CaAl2TaS6 in P2/m
functional: r2SCAN+rVV10
largest site-resolved magnetic moment: 0.37 μ_B
magnetization: 0.00 T
magnetic energy difference ΔE = E_other − EFM (lowest-energy other order): -11 meV per magnetic atom

NbMoMn3P5 in P63mc
functional: r2SCAN+rVV10
remark: the magnetic order is undecided
largest site-resolved magnetic moment: 2.97 μ_B
magnetization: 0.22 T
magnitude of the spin polarization at the Fermi level: 12 %
magnetic energy difference ΔE = E_other − EFM (lowest-energy other order): -12 meV per magnetic atom

Pd2Au2MoTe5 in Cmcm
functional: r2SCAN+rVV10
largest site-resolved magnetic moment: 1.24 μ_B
magnetization: 0.00 T
magnitude of the spin polarization at the Fermi level: 0.00 %
magnetic energy difference ΔE = E_other − EFM (lowest-energy other order): -70 meV per magnetic atom

In3WO6 in R3
functional: r2SCAN+U
remark: the magnetic order is undecided
largest site-resolved magnetic moment: 1.53 μ_B
magnetization: 0.00 T
magnitude of the spin polarization at the Fermi level: 0.00 %
magnetic energy difference ΔE = E_other − EFM (lowest-energy other order): -26 meV per magnetic atom

Sr3PtTe4 in R-3m
functional: DFT (r2SCAN)
largest site-resolved magnetic moment: 0.59 μ_B
magnetization: 0.00 T
magnitude of the spin polarization at the Fermi level: 0.00 %
magnetic energy difference ΔE = E_other − EFM (lowest-energy other order): -45 meV per magnetic atom

NbCr4C2N in R-3m
functional: DFT (r2SCAN)
largest site-resolved magnetic moment: 2.43 μ_B
magnetization: 0.00 T
magnitude of the spin polarization at the Fermi level: 0.00 %
magnetic energy difference ΔE = E_other − EFM (lowest-energy other order): -232.6 meV per magnetic atom

Sc2Re in Cmcm
functional: DFT (r2SCAN)
remark: the magnetic order is undecided
largest site-resolved magnetic moment: 0.17 μ_B
magnetization: 0.00 T
magnitude of the spin polarization at the Fermi level: 0.00 %
magnetic energy difference ΔE = E_other − EFM (lowest-energy other order): -1 meV per magnetic atom

Li10Ni4GeO11 in P-1
functional: r2SCAN+U
remark: the magnetic order is undecided
largest site-resolved magnetic moment: 1.68 μ_B
magnetization: 0.00 T
magnetic energy difference ΔE = E_other − EFM (lowest-energy other order): -7 meV per magnetic atom

NiPd2Zn in P4/mmm
functional: DFT (r2SCAN)
remark: the magnetic order is undecided
largest site-resolved magnetic moment: 0.91 μ_B
magnetization: 0.21 T
magnitude of the spin polarization at the Fermi level: 60 %
magnetic energy difference ΔE = E_other − EFM (lowest-energy other order): 2 meV per magnetic atom

CuCoInO4 in P4122
functional: r2SCAN+U
largest site-resolved magnetic moment: 2.43 μ_B
magnetization: 0.15 T
magnetic energy difference ΔE = E_other − EFM (lowest-energy other order): -62 meV per magnetic atom

Ca2CuCoN2 in Pmmm
functional: DFT (r2SCAN)
largest site-resolved magnetic moment: 1.38 μ_B
magnetization: 0.00 T
magnetic energy difference ΔE = E_other − EFM (lowest-energy other order): -380 meV per magnetic atom

CaFe2ScN3 in R3m
functional: DFT (r2SCAN)
largest site-resolved magnetic moment: 2.90 μ_B
magnetization: 0.00 T
magnitude of the spin polarization at the Fermi level: 0.00 %
magnetic energy difference ΔE = E_other − EFM (lowest-energy other order): -196 meV per magnetic atom